DFT results

According to PBEsol+SOC, IrNdSb (I4_1md) has a magnetization M of 1.0 μ_B/atom.
At the vdW-DF-C09 level, RhSeSO8 (Cm) (at p = 2 GPa) shows a magnetization M of 0.1 μ_B/atom.
At the r²SCAN+D3(BJ) level, CuPtF4 (Immm) shows a magnetization M of 0.1 μ_B/atom.
At the PBEsol+SOC level, Pd3GdB (Pm-3m) shows a magnetization M of 1.4 μ_B/atom.
At the PBEsol+SOC level, InRh2Pu2 (P4/mbm) shows a magnetization M of 1.8 μ_B/atom.
According to r²SCAN, Fe2MoTiAs4 (Pm) has a magnetization M of 0.7 μ_B/atom.
At the r²SCAN level, Hf3RuCo2 (P-3m1) shows a magnetization M of 0.3 μ_B/atom.
At the HSE level, CuAgCo2 (P4mm) (remark: doubtful: the cells may be in different spin or electronic states, so their differences needn't come from the stated change) shows a magnetization M of 1.0 μ_B/atom.
According to WC, B2 uranium monobismuthide has a magnetization M of 1.4 μ_B/atom.
At the HSE level, AlFeSrSe4 (P4/nbm) shows a magnetization M of 0.7 μ_B/atom.
At the TM level, CoFeBi2O8 (Cmmm) shows a magnetization M of 0.4 μ_B/atom.
According to HSEsol, TaHf2TiO8 (C222) (remark: not the ground state) has a magnetization M of 0.1 μ_B/atom.
According to AM05, CrLiS2 (C2/m) (at p = 1.5 GPa) has a magnetization M of 0.0 μ_B/atom.
According to GGA-PBEsol, MnBa2B2O6 (C2/m) (ferromagnetically ordered) has a magnetization M of 0.5 μ_B/atom.
According to PBEsol+SOC, Sn2CoCu4S7 (C2) (remark: not the ground state) has a magnetization M of 0.2 μ_B/atom.
At the GGA-PBEsol level, MnB4 (Pnnm) (+1% biaxial strain in the (100) plane) shows a magnetization M of 0.1 μ_B/atom.